First-principles data

When the transition state in the aqueous cleavage of the Ge-H bond of GeH(GeH3)2-H (a cluster model of germanium) by HF (6 further explicit waters, etchant at 1 mol/L, direct path with no adduct; at this point: Ge-F forms, Ge-H breaks and H transfer) is calculated with ωB97M-V/SMD//B3LYP-D4, the Ge-H Wiberg bond order (bond to the leaving group) is 0.41, the IAO atomic charge at the Ge centre is 0.42 e, the intrinsic atomic orbital (IAO) charge of the departing hydrogen is -0.24 e and the Wiberg bond index (WBI) for the incipient Ge–F bond is 0.31.
We ran ωB97M-V/SMD//B3LYP-D4 on the first transition state in the aqueous cleavage of the Ge-H bond of GeH(SiH3)F-H (a cluster model of SiGe) by F⁻ (3 further explicit waters, etchant at 1 mol/L, associative path; at this point: Ge-O forms and 2 H transfers) and found that its Ge-H Wiberg bond order (bond to the leaving group) is 0.93, its IAO atomic charge at the Ge centre is 0.69 e, its intrinsic atomic orbital (IAO) charge of the departing hydrogen is -0.12 e and its Wiberg bond index (WBI) for the incipient Ge–O bond is 0.38.